When monoclinic Ga2AlAs3 (space group Cm, #8) (-1% uniaxial strain along [100]) is calculated with DFT (PBE), the conduction-band effective mass is 0.04 m_e.